DFT results

| crystal | space group | system | theory | shortest hydrogen-palladium distance [Å] | distance from H to the nearest ideal Pd lattice site [Å] |
|---|---|---|---|---|---|
| palladium silicide (Pd2Si) | P-62m, no. 189 | point defect H(i), ground-state configuration, H adjacent to 4 Pd | r2SCAN | 1.76 | 1.64 |